Calculated properties

half-Heusler BiNiY, biaxially strained by +1% in the (001) plane
functional: r2SCAN
V/N: 22.7 Å³ per atom

Cd2Hg2Zn4SeS7 (space group Pm)
functional: r2SCAN
V/N: 22.9 Å³ per atom

CuTe$_{2}$Y (space group #12)
functional: HSE06
V/N: 28.1 Å³ per atom

BiCa$_{2}$Cu$_{2}$Sb (space group #115)
functional: SevenNet-0 (machine-learned potential)
V/N: 24.3 Å³ per atom

C$_{4}$H$_{6}$Se$_{2}$ (space group #43)
functional: PET-OMAD-S+D3(BJ) (machine-learned potential)
V/N: 12.1 Å³ per atom

CoY (space group #63), ε_[100] = -3%, uniaxial
functional: WC
V/N: 19.0 Å³ per atom

Sc3Ag3VS8 (space group R-3m)
functional: PET-OMat-S (machine-learned potential)
V/N: 20.3 Å³ per atom

Ag$_{3}$Y$_{4}$Zn (space group #123), biaxially strained by -1% in the (001) plane
functional: PBEsol
V/N: 22.5 Å³ per atom

Mo4AlSn (space group I422)
functional: r2SCAN+SOC
V/N: 16.9 Å³ per atom

Sr4In3AuN4 (space group I4mm)
functional: MACE-MPA-0 (machine-learned potential)
V/N: 20.6 Å³ per atom

ordered Y$_{3}$Sc$_{0.5}$In$_{0.5}$N$_{4}$ (space group #12), biaxially strained by +2% in the (001) plane
functional: PBEsol
V/N: 14.1 Å³ per atom

NiPtCoSi3 (space group #25), under uniaxial strain of -2.4% in the [100] direction
functional: r2SCAN
V/N: 13.5 Å³ per atom

ordered CoNiSn$_{0.5}$Si$_{0.5}$ (space group #26)
functional: PBEsol
V/N: 11.9 Å³ per atom

ordered AgInS$_{0.5}$Te$_{1.5}$ (space group #5), under 1.5 GPa pressure
functional: HSE06
V/N: 30.6 Å³ per atom

GaSn$_{3}$ (space group #221)
functional: r2SCAN
V/N: 25.3 Å³ per atom

Al$_{5}$B$_{2}$P$_{7}$ (space group #160)
functional: r2SCAN
V/N: 18.0 Å³ per atom